Simulation summary

C10H14O4Pt (P-1), -2.4% biaxial strain in the (001) plane by r²SCAN+rVV10 => calculated band-gap energy 2.48 eV
K2MgCl2I2 (I4/mmm) by QSGW => calculated band-gap energy 6.91 eV
tetragonal SrWO$_4$ (strontium tungstate) (I4$_1$/amd), at the lattice parameters of BaWO$_4$ by evGW0@PBEsol => calculated band-gap energy 7.17 eV
tetragonal CoVGe (P4/nmm) by DFT-PBEsol => calculated band-gap energy 0.00 eV